{"compound": "VPt2NiSi2", "space_group": "#26", "method": "revTPSS", "density of states within about 0.4 eV of the Fermi level [states/eV per atom]": 0.596, "spin polarisation near the Fermi level [%]": 12.22, "largest spin moment on one atom [μB]": 1.497}
{"compound": "Te", "space_group": "#12", "system": "pressurized to 0.5 GPa", "method": "MS2", "remark": "doubtful: the k-mesh, or the interpolation on it, may be too coarse", "density of states within about 0.4 eV of the Fermi level [states/eV per atom]": 0.441}
{"compound": "ZrTi6N7", "space_group": "#12", "system": "under biaxial strain of -1.6% in the (001) plane", "method": "GGA-PBEsol", "density of states within about 0.4 eV of the Fermi level [states/eV per atom]": 0.382, "energy relative to the unstrained cell [meV/atom]": 9.356, "mean in-plane stress, positive in tension [GPa]": -9.744}
{"compound": "NaGe5", "space_group": "#113", "method": "WC", "density of states within about 0.4 eV of the Fermi level [states/eV per atom]": 0.199}
{"compound": "TaNbCN", "space_group": "R-3m", "system": "R-3m order with 25% unlike pairs", "method": "DFT-LDA", "density of states within about 0.4 eV of the Fermi level [states/eV per atom]": 0.307}
{"compound": "Nb5N6", "space_group": "#193", "system": "under biaxial strain of +1% in the (11-20) plane", "method": "GGA-PBEsol", "remark": "doubtful", "density of states within about 0.4 eV of the Fermi level [states/eV per atom]": 0.291}
{"compound": "YB4", "space_group": "P4/mbm", "method": "GGA-PBE", "density of states within about 0.4 eV of the Fermi level [states/eV per atom]": 0.112}
{"compound": "ordered PtIn1.5Al0.5", "space_group": "#65", "system": "under biaxial strain of -1.5% in the (001) plane", "method": "GGA-PBE", "density of states within about 0.4 eV of the Fermi level [states/eV per atom]": 0.379}
{"compound": "W2MoNbSe8", "space_group": "#156", "system": "pressurized to 4 GPa", "method": "DFT-LDA", "density of states within about 0.4 eV of the Fermi level [states/eV per atom]": 0.211}
{"compound": "Hf2VN3", "space_group": "#11", "system": "NM calculation", "method": "revTPSS", "density of states within about 0.4 eV of the Fermi level [states/eV per atom]": 0.449}
{"compound": "ordered Ti0.5Zr0.5Se2", "space_group": "#166", "system": "pressurized to 10 GPa", "method": "TPSS", "density of states within about 0.4 eV of the Fermi level [states/eV per atom]": 0.495}
{"compound": "MoReS4", "space_group": "#164", "system": "pressurized to 1 GPa", "method": "PBE+D3(BJ)", "density of states within about 0.4 eV of the Fermi level [states/eV per atom]": 0.445}
{"compound": "Li2CSe3", "space_group": "#193", "method": "GGA-PBEsol", "density of states within about 0.4 eV of the Fermi level [states/eV per atom]": 0.193}
{"compound": "ordered PtPdGe0.5Si1.5", "space_group": "#6", "system": "uniaxial strain ∥ [001]: +3%, transverse dimensions constant", "method": "r²SCAN", "density of states within about 0.4 eV of the Fermi level [states/eV per atom]": 0.268, "energy relative to the unstrained cell [meV/atom]": 10.57, "uniaxial stress, positive in tension [GPa]": 7.090}
{"compound": "WSe3", "space_group": "#191", "method": "r²SCAN", "density of states within about 0.4 eV of the Fermi level [states/eV per atom]": 0.656}
{"compound": "NbMo2WSe8", "space_group": "#25", "system": "+1.5% (010) biaxial strain, out-of-plane dimension fixed", "method": "r2SCAN+D3(BJ)", "density of states within about 0.4 eV of the Fermi level [states/eV per atom]": 0.306, "energy relative to the unstrained cell [meV/atom]": 6.486, "mean in-plane stress, positive in tension [GPa]": 3.168}
{"compound": "ordered Ta0.5Nb0.5C", "space_group": "#174", "method": "LAK", "density of states within about 0.4 eV of the Fermi level [states/eV per atom]": 0.404}
{"compound": "Fe3Co4Ni5", "space_group": "#25", "method": "r²SCAN", "density of states within about 0.4 eV of the Fermi level [states/eV per atom]": 0.664, "spin polarisation near the Fermi level [%]": -56.95, "largest spin moment on one atom [μB]": 3.018}
{"compound": "In6N5P", "space_group": "#156", "system": "+1.6% (0001) biaxial strain, out-of-plane dimension fixed", "method": "GGA-PBEsol", "density of states within about 0.4 eV of the Fermi level [states/eV per atom]": 0.068, "energy relative to the unstrained cell [meV/atom]": 6.606, "mean in-plane stress, positive in tension [GPa]": 3.993}
{"compound": "Ti3Ta2NbC6", "space_group": "#156", "system": "+2.4% (0001) biaxial strain, out-of-plane dimension fixed", "method": "GGA-PBE", "density of states within about 0.4 eV of the Fermi level [states/eV per atom]": 0.301}
{"compound": "PbSi5C5Sn", "space_group": "#156", "method": "rev-vdW-DF2", "density of states within about 0.4 eV of the Fermi level [states/eV per atom]": 0.131}
{"compound": "PbSi2Ge3", "space_group": "#8", "method": "GGA-PBEsol", "density of states within about 0.4 eV of the Fermi level [states/eV per atom]": 0.131}
{"compound": "CoNi7Al8", "space_group": "Pmmm", "method": "BLYP", "density of states within about 0.4 eV of the Fermi level [states/eV per atom]": 0.461, "spin polarisation near the Fermi level [%]": -2.15, "largest spin moment on one atom [μB]": 0.456}
{"compound": "KEuPd5Ag5", "space_group": "#35", "method": "revPBE+U", "remark": "doubtful", "density of states within about 0.4 eV of the Fermi level [states/eV per atom]": 0.366, "spin polarisation near the Fermi level [%]": 2.77}